F-43m SiGe host with sulfur incorporated at 3.12% of the silicon lattice positions (7.3×10²⁰ cm⁻³), ordered alloy, periodic array of neutral dopants, at the undoped r2SCAN lattice, site symmetry -43m, no spin-orbit coupling; TASK on r2SCAN geometries (remark: not checked against measurements; another form is close in energy, and other methods may prefer it; its carriers are neither clearly free nor bound); conduction band energy at the L point with respect to the CBM in the pristine host 0.541 eV
F-43m GaAs host with titanium incorporated at 3.12% of the gallium lattice positions (6.9×10²⁰ cm⁻³), periodic array of neutral dopants, at the undoped r2SCAN lattice, site symmetry -42m, no spin-orbit coupling; TASK on r2SCAN geometries (remark: not checked against measurements; another form is close in energy, and other methods may prefer it); conduction band energy at the L point with respect to the CBM in the pristine host 0.337 eV; Δ(EL − Ec) of the L conduction valley on doping -0.032 eV
F-43m GaSb host with tellurium incorporated at 1.56% of the antimony lattice positions (2.7×10²⁰ cm⁻³), periodic array of neutral dopants, at the undoped r2SCAN+rVV10 lattice, no spin-orbit coupling; TASK on r2SCAN geometries (remark: not checked against measurements); conduction band energy at the L point with respect to the CBM in the pristine host 0.217 eV; Δ(EL − Ec) of the L conduction valley on doping 0.025 eV; undoped-host conduction valley offset from the CBM at 0.81 along Γ→X 0.670 eV; Δ(E_valley − Ec), doped minus undoped, for the CB valley at 0.81 of Γ→X 0.019 eV
AlSb (F-43m) with O on 3.12% of the Sb sites (5.4×10²⁰ cm⁻³), periodic array of neutral dopants, at the undoped r2SCAN+rVV10 lattice, site symmetry 3m, no spin-orbit coupling; DFT (r2SCAN) (remark: not checked against measurements); conduction band energy at the L point with respect to the CBM in the pristine host 0.229 eV; Δ(EL − Ec) of the L conduction valley on doping 0.058 eV; conduction valley offset ΔEΓ from the band edge (undoped host) 0.626 eV
crystalline GaSb (F-43m) containing 6.25 Mg_Ga impurities per hundred Ga sites (1.1×10²¹ cm⁻³), periodic array of neutral dopants, at the undoped r2SCAN+rVV10 lattice, no spin-orbit coupling; DFT (r2SCAN) (remark: not checked against measurements); conduction band energy at the L point with respect to the CBM in the pristine host 0.195 eV; Δ(EL − Ec) of the L conduction valley on doping -0.046 eV; undoped-host conduction valley offset from the CBM at 0.81 along Γ→X 0.559 eV; Δ(E_valley − Ec), doped minus undoped, for the CB valley at 0.81 of Γ→X -0.067 eV
GaAs (F-43m) with Sb on 6.25% of the As sites (1.4×10²¹ cm⁻³), periodic array of neutral dopants, at the undoped r2SCAN lattice, no spin-orbit coupling; TASK on r2SCAN geometries (remark: not checked against measurements); conduction band energy at the L point with respect to the CBM in the pristine host 0.340 eV; Δ(EL − Ec) of the L conduction valley on doping -0.041 eV
F-43m ZnTe host with indium incorporated at 1.56% of the zinc lattice positions (2.8×10²⁰ cm⁻³), periodic array of neutral dopants, at the undoped r2SCAN+rVV10 lattice, no spin-orbit coupling; DFT (r2SCAN) (remark: not checked against measurements; its carriers are neither clearly free nor bound); conduction band energy at the L point with respect to the CBM in the pristine host 0.355 eV
AlSb (F-43m) with Be on 3.12% of the Al sites (5.4×10²⁰ cm⁻³), periodic array of neutral dopants, at the undoped r2SCAN+rVV10 lattice, no spin-orbit coupling; HSE06 on r2SCAN geometries (remark: not checked against measurements); conduction band energy at the L point with respect to the CBM in the pristine host 0.191 eV; Δ(EL − Ec) of the L conduction valley on doping -0.004 eV; conduction valley offset ΔEΓ from the band edge (undoped host) 0.527 eV; change in Γ-valley energy upon doping, measured from the conduction band edge -0.007 eV
F-43m GaSb host with tellurium incorporated at 3.12% of the antimony lattice positions (5.5×10²⁰ cm⁻³), periodic array of neutral dopants, at the undoped r2SCAN+rVV10 lattice, no spin-orbit coupling; TASK on r2SCAN geometries (remark: not checked against measurements); conduction band energy at the L point with respect to the CBM in the pristine host 0.225 eV; Δ(EL − Ec) of the L conduction valley on doping 0.005 eV; undoped-host conduction valley offset from the CBM at 0.81 along Γ→X 0.684 eV; Δ(E_valley − Ec), doped minus undoped, for the CB valley at 0.81 of Γ→X 0.013 eV